First-principles data

Within LDA, CdAu4As2 (R-3m) is found to have a cell volume per atom of 17.7 Å3/atom.
Within SG4, MgAl2B6 (P6/mmm) is found to have a cell volume per atom of 8.6 Å3/atom.